Simulation summary

| compound | symmetry | method | result |
|---|---|---|---|
| Mn₄O₈Sn | No. 12 | r2SCAN+U | ⟨V_Bader⟩(Mn) 9.0 Å³; ⟨V_Bader⟩(Sn) 9.7 Å³; ⟨V_Bader⟩(O) 14.2 Å³ |
| InSr | No. 51 | r2SCAN | ⟨V_Bader⟩(Sr) 22.0 Å³; ⟨V_Bader⟩(In) 44.1 Å³ |